First-principles data

ordered SnS₁.₅Te₀.₅ in Pm
functional: rVV10
density of states within about 0.2 eV of the Fermi level: 0.193 states/eV per atom

CHfNTi in Pmm2
functional: HISS
density of states within about 0.2 eV of the Fermi level: 0.298 states/eV per atom
mean Fermi velocity: 4.437 10⁵ m/s

Ga2SbTe4 in I4/m
functional: HSE06
density of states within about 0.2 eV of the Fermi level: 0.647 states/eV per atom
shear modulus (Hill average): 10.82 GPa
Young's modulus (Hill average): 26.09 GPa
elastic constant C11: 33.25 GPa
elastic constant C12: -1.69 GPa
elastic constant C13: 4.92 GPa

Cr-Ir compound CrIr₃ in Pm-3m
functional: SCAN
density of states within about 0.2 eV of the Fermi level: 0.665 states/eV per atom
mean Fermi velocity: 5.906 10⁵ m/s
spin polarisation near the Fermi level: 38.44 %
largest spin moment on one atom: 2.316 μB

SSe₃SnTa in P3m1
functional: r2SCAN+SOC
density of states within about 0.2 eV of the Fermi level: 0.470 states/eV per atom

RuCoNiAl3 in P4mm, +1% biaxial strain in the (001) plane
functional: MS-B86bl
density of states within about 0.2 eV of the Fermi level: 0.352 states/eV per atom
energy relative to the unstrained cell: 2.447 meV/atom
mean in-plane stress, positive in tension: 3.290 GPa

AlNiP in P-6m2, on the lattice of MgNiP
functional: PBEsol
density of states within about 0.2 eV of the Fermi level: 0.439 states/eV per atom
mean Fermi velocity: 7.239 10⁵ m/s
largest spin moment on one atom: 0.000 μB

Ag-Ir compound AgIr₇ in P4/mmm, -1.5% biaxial strain in the (110) plane
functional: optPBE-vdW
density of states within about 0.2 eV of the Fermi level: 0.942 states/eV per atom
energy relative to the unstrained cell: 10.12 meV/atom
mean in-plane stress, positive in tension: -7.367 GPa

Zr3TaN4 in Pmm2
functional: HSE06
density of states within about 0.2 eV of the Fermi level: 0.289 states/eV per atom

tungsten titanium silicide (WTi₂Si₆) in C222, on the lattice of WMo2Si6
functional: r²SCAN
density of states within about 0.2 eV of the Fermi level: 0.274 states/eV per atom

fcc Pt, +1% uniaxial strain along [001]
functional: HSE06
density of states within about 0.2 eV of the Fermi level: 1.420 states/eV per atom
mean Fermi velocity: 5.005 10⁵ m/s
energy relative to the unstrained cell: 0.178 meV/atom
uniaxial stress, positive in tension: 0.657 GPa

Li2B in R-3m, on the lattice of Mg2B
functional: PBEsol
density of states within about 0.2 eV of the Fermi level: 0.270 states/eV per atom
Drude plasma energy (mean over directions): 4.695 eV
Drude plasma energy (in the basal plane): 5.311 eV
Drude plasma energy (along c): 3.117 eV
resistivity times mean free path, ρλ (mean over directions): 15.72 10⁻¹⁶ Ω m²
resistivity times mean free path, ρλ (in the basal plane): 12.55 10⁻¹⁶ Ω m²

Se₃TeVW in P3m1
functional: LDA
density of states within about 0.2 eV of the Fermi level: 0.444 states/eV per atom
spin polarisation near the Fermi level: 0.85 %
largest spin moment on one atom: 0.587 μB

Ru-Sn compound RuSn₂ in I4/mcm, +1.6% biaxial strain in the (100) plane, other dimensions held
functional: optB88-vdW
density of states within about 0.2 eV of the Fermi level: 0.669 states/eV per atom

platinum boride (Pt₂B) in P6₃/mmc
functional: r2SCAN+SOC
density of states within about 0.2 eV of the Fermi level: 0.546 states/eV per atom

Cu2Al3 in P-3m1, +3.6% shear strain between [11-20] and [0001]
functional: HSE06
density of states within about 0.2 eV of the Fermi level: 0.218 states/eV per atom
energy relative to the unstrained cell: 3.506 meV/atom
shear stress: 1.846 GPa

zirconium niobium gallium carbide (ZrNbGaC) in P6₃mc
functional: HSEsol+SOC
density of states within about 0.2 eV of the Fermi level: 0.231 states/eV per atom

Ba2Pd2SiGe5 in Amm2, +2.4% shear strain between [010] and [100]
functional: HISS
density of states within about 0.2 eV of the Fermi level: 0.293 states/eV per atom
energy relative to the unstrained cell: 0.619 meV/atom
shear stress: 0.490 GPa

mercury scandium gold silicide (HgScAu₂Si₂) in P-6m2, +3% biaxial strain in the (0001) plane
functional: LDA
density of states within about 0.2 eV of the Fermi level: 0.308 states/eV per atom
energy relative to the unstrained cell: 18.13 meV/atom
mean in-plane stress, positive in tension: 5.593 GPa

ordered PbGe₀.₅Si₃.₅ in R3m, on the lattice of Sn2GeSi7
functional: SOGGA
density of states within about 0.2 eV of the Fermi level: 0.127 states/eV per atom

hafnium palladium silicide (Hf₂PdSi₂) in Immm
functional: WC
density of states within about 0.2 eV of the Fermi level: 0.544 states/eV per atom

Ba-Cd-Ag compound Ba₂Cd₃Ag in R-3m
functional: rVV10
density of states within about 0.2 eV of the Fermi level: 0.892 states/eV per atom

cubic Laves phase Cr₂Ta, -1% uniaxial strain along [111]
functional: PBEsol
density of states within about 0.2 eV of the Fermi level: 1.006 states/eV per atom
energy relative to the unstrained cell: 0.998 meV/atom
uniaxial stress, positive in tension: -2.429 GPa

AuSnSb in F-43m
functional: LDA+SOC
density of states within about 0.2 eV of the Fermi level: 0.376 states/eV per atom
mean Fermi velocity: 6.307 10⁵ m/s

AsLa₂P₄Sc₃ in Imm2, +2.4% biaxial strain in the (010) plane
functional: PBEsol
density of states within about 0.2 eV of the Fermi level: 0.133 states/eV per atom
energy relative to the unstrained cell: 15.50 meV/atom
mean in-plane stress, positive in tension: 4.441 GPa

rock-salt ZrN in Fm-3m, -3% biaxial strain in the (111) plane
functional: HSEsol
density of states within about 0.2 eV of the Fermi level: 0.264 states/eV per atom
mean Fermi velocity: 11.79 10⁵ m/s

Y-Sc-Ir compound Y₃ScIr₄ in P4/mmm
functional: PBEsol
density of states within about 0.2 eV of the Fermi level: 0.322 states/eV per atom
shear modulus (Hill average): 61.61 GPa
Young's modulus (Hill average): 162.9 GPa
elastic constant C11: 233.2 GPa
elastic constant C12: 89.60 GPa
elastic constant C13: 123.8 GPa

Ir-Ti-Ga compound Ir₂TiGa in Fm-3m
functional: HSEsol
density of states within about 0.2 eV of the Fermi level: 0.846 states/eV per atom
mean Fermi velocity: 2.674 10⁵ m/s

γ-CuTi
functional: optB88-vdW
density of states within about 0.2 eV of the Fermi level: 0.619 states/eV per atom
mean Fermi velocity: 3.859 10⁵ m/s

lanthanum zinc oxide (La₄Zn₂O) in I4/mmm
functional: HSE12s
density of states within about 0.2 eV of the Fermi level: 0.352 states/eV per atom

Zr-Pd-Au compound ZrPd₂Au in I4/mmm
functional: HISS
density of states within about 0.2 eV of the Fermi level: 0.270 states/eV per atom
mean Fermi velocity: 7.186 10⁵ m/s

rhodium zinc silicide (Rh₂ZnSi) in P4/mmm, on the lattice of Rh2ZnAl
functional: PBEsol
density of states within about 0.2 eV of the Fermi level: 0.353 states/eV per atom
mean Fermi velocity: 4.785 10⁵ m/s
Drude plasma energy (mean over directions): 4.803 eV
Drude plasma energy (in the basal plane): 5.050 eV
Drude plasma energy (along c): 4.267 eV
resistivity times mean free path, ρλ (mean over directions): 14.61 10⁻¹⁶ Ω m²